Computed values

Formula & Symmetry & Case & Functional & Result \\
\hline
NbNi3 & Pmmn & +1.6% biaxial strain in the (010) plane & r2SCAN+SOC & density of states within about 0.2 eV of the Fermi energy 0.626 states/eV per atom; strain energy 7.593 meV/atom; avg. in-plane stress (+ = tension) 6.502 GPa \\
cubic TiFeCoGa & F-43m, No. 216 & - & WC & density of states within about 0.2 eV of the Fermi energy 0.198 states/eV per atom; mean Fermi speed 2.268 10⁵ m/s \\
Li2AuSi & F-43m & on the lattice of Li2AuGe & DFT-r2SCAN & density of states within about 0.2 eV of the Fermi energy 0.260 states/eV per atom; mean Fermi speed 9.679 10⁵ m/s; free-carrier plasma energy averaged over all directions 6.780 eV; orientation-averaged ρλ product 10.90 10⁻¹⁶ Ω m² \\
rhombohedral La2RuZn3 & R-3m, No. 166 & - & DFT-PBEsol & density of states within about 0.2 eV of the Fermi energy 0.805 states/eV per atom; free-carrier plasma energy averaged over all directions 4.136 eV; ħω_p,ab 4.393 eV; c-axis Drude plasma frequency 3.565 eV; orientation-averaged ρλ product 11.52 10⁻¹⁶ Ω m²; ρλ perpendicular to the c-axis 10.97 10⁻¹⁶ Ω m² \\
orthorhombic Zr2TaNbGe2 & Immm, No. 71 & -1.5% biaxial strain parallel to (001) & DFT-PBEsol & density of states within about 0.2 eV of the Fermi energy 0.448 states/eV per atom; strain energy 9.027 meV/atom; avg. in-plane stress (+ = tension) -5.512 GPa \\
PtAuGa & P63/mmc & - & DFT-HSE06 & density of states within about 0.2 eV of the Fermi energy 0.292 states/eV per atom \\
tetragonal CaMnAs & P4/nmm, No. 129 & - & r2SCAN+D3(BJ) & density of states within about 0.2 eV of the Fermi energy 0.318 states/eV per atom; near-EF spin polarization -91.03 %; highest spin magnetic moment among all atomic sites 4.029 Bohr magnetons \\
monoclinic SnTa2S4Se2 & C2/m, No. 12 & - & HISS & density of states within about 0.2 eV of the Fermi energy 0.111 states/eV per atom \\
tetragonal TaCuSi2 & P4/nmm, No. 129 & - & DFT (LDA) & density of states within about 0.2 eV of the Fermi energy 0.195 states/eV per atom \\
tetragonal WPt2Cu & P4/mmm, No. 123 & +1.5% biaxial strain parallel to (100) & r2SCAN+SOC & density of states within about 0.2 eV of the Fermi energy 0.442 states/eV per atom; mean Fermi speed 5.482 10⁵ m/s; strain energy 8.885 meV/atom; avg. in-plane stress (+ = tension) 6.441 GPa \\
WSi & P213 & - & rev-vdW-DF2 & density of states within about 0.2 eV of the Fermi energy 0.582 states/eV per atom \\
orthorhombic Mg2ZnGa5 & Cmmm, No. 65 & - & HISS+SOC & density of states within about 0.2 eV of the Fermi energy 0.313 states/eV per atom \\